{"compound": "loss of one H atom from adsorbed HCOOH to the Ru(0001) surface, leaving HCOO* and H*, at a CO precoverage of 9.8 per nm²", "system": "slab area 1.02 × 10⁻¹⁴ cm² per cell", "method": "rev-vdW-DF2", "O-H distance in the transition state (breaking bond) [Å]": 1.36, "magnitude of the transition state's imaginary frequency (rigid slab) [cm-1]": 959, "net Bader charge on the adsorbate in the transition state [e]": -0.30, "zero-point correction to the forward barrier [eV]": -0.23}